First-principles data

GeSiO4 (P21) | SevenNet-0 (machine-learned potential) | volume: 15.5 Å³/atom
B2CTe (R3m) | rVV10 | lattice constant a: 3.106 Å | lattice constant c: 18.70 Å